First-principles data

At the r2SCAN ΔSCF on r2SCAN+rVV10 geometries level, a surface Zn atom (bonded to 2 O and 2 F, and to O of the adsorbate; 2.6 Å below the adsorbate-free surface's top heavy atom) beside reacted hexafluoroacetylacetone (enol) (split into C5HF6O2 (on Zn) and H (on O)) on wurtzite ZnO(101̄0) fluorinated to 11.9 F/nm² (adsorbate coverage of 0.75 per nm²) (remark: its lab check passed, but had no case like this; the surface is metastable, as it has a lower form; its calibration, in a metal, may not carry over; other products may be lower) shows an EB(Zn 2p3/2) (adsorbate-free surface E_vac = 0, calibrated to one experimental line) of 1028.66 eV.